Q: What does r2SCAN give for a (100)-oriented tetragonal NaCuSe surface (P4/nmm) (4.0 Å film)?
A: The electron affinity is 2.36 eV.

Task: estimate the PBE+D3(BJ) result for the neutral V_Se defect (site 3 of 5) in monoclinic Sb₈Se₅S₇ (Pm) (40-atom cell, from the pure elements).
Answer: formation energy 1.60 eV

Q: What does PBE give for a (010)-oriented monoclinic InGaAl₂P₄ surface (Cm) (9.8 Å film)?
A: The ionization potential is 5.50 eV.

Task: estimate the rVV10 result for monoclinic VCrP₂Se₈ (C2).
Answer: mean spacing of the layers 6.407 Å

Q: What does r2SCAN+rVV10 give for Sc substituting for Ta (site 2 of 2) in TaSi2C3 (P3m1) (1 in 8)?
A: The density of states within about 0.4 eV of the Fermi level is 0.141 states/eV per atom.

Task: estimate the PET-OMat-S (machine-learned potential) result for a (100)-oriented orthorhombic MgZr₂TiBi₂ surface (Immm) (8.3 Å film).
Answer: surface energy 0.89 J/m²

Task: estimate the r2SCAN+SOC result for the Mo_Ti defect in NiAs-type TiS (1 in 18).
Answer: density of states within about 0.4 eV of the Fermi level 0.619 states/eV per atom

Q: What does PBEsol give for the neutral S_Ge defect in tetragonal HfZrGe₂S₂ (P4mm) (24-atom cell, from the pure elements) (remark: doubtful: it includes the strain energy of another functional's geometry)?
A: The formation energy is 0.22 eV.